PtPdNi2Si3Ge (Pm, No. 6) was studied in MACE-MPA-0 (machine-learned potential), where its polycrystalline transverse sound velocity equals 2.792 km/s and its ΘD (elastic) equals 386.9 K. Be2Zn2TeS3 (Cm, No. 8) was studied in PET-MAD-S 1.6 (machine-learned potential), where its polycrystalline transverse sound velocity equals 3.212 km/s and its ΘD (elastic) equals 399.3 K. AgIrAu10 (P-1, No. 2) was studied in SevenNet-0 (machine-learned potential), where its polycrystalline transverse sound velocity equals 0.888 km/s and its ΘD (elastic) equals 115.5 K. Within PET-OMAD-S+D3(BJ) (machine-learned potential), RbKScSbTe4 (P2/m, No. 10) is found to have a polycrystalline transverse sound velocity of 1.996 km/s and a ΘD (elastic) of 207.6 K. Within MACE-MPA-0 (machine-learned potential), V6B3C (C2/m, No. 12) is found to have a polycrystalline transverse sound velocity of 4.024 km/s and a ΘD (elastic) of 618.0 K. Within PET-OMAD-S (machine-learned potential), MoW2Ge3Si3 (Amm2) is found to have a polycrystalline transverse sound velocity of 3.869 km/s and a ΘD (elastic) of 526.0 K. Within r2SCAN, Hf4Ta4Ga3Si (P2, No. 3) is found to have a polycrystalline transverse sound velocity of 2.943 km/s and a ΘD (elastic) of 371.8 K. Zn3HgSe4 (Cm, No. 8) was studied in Stillinger-Weber (force field), where its polycrystalline transverse sound velocity equals 2.104 km/s and its ΘD (elastic) equals 243.2 K. Hf2MnO3 (P-62c) was studied in PET-OMat-S (machine-learned potential), where its polycrystalline transverse sound velocity equals 2.691 km/s and its ΘD (elastic) equals 387.4 K. Al6P2As3Sb (Pmm2) was studied in PET-OMAD-S (machine-learned potential), where its polycrystalline transverse sound velocity equals 3.226 km/s and its ΘD (elastic) equals 376.6 K. Within PET-OMAD-S (machine-learned potential), MoWGe2Si2 (Amm2, No. 38) is found to have a polycrystalline transverse sound velocity of 3.961 km/s and a ΘD (elastic) of 538.8 K. Within MACE-MPA-0 (machine-learned potential), CdHgMgO3 (Cc, No. 9) is found to have a polycrystalline transverse sound velocity of 1.903 km/s and a ΘD (elastic) of 255.6 K.